tetragonal Ti₄Mo (I4/m, #87) / PBEsol / density of states within about 0.2 eV of the Fermi level: 1.555 states/eV per atom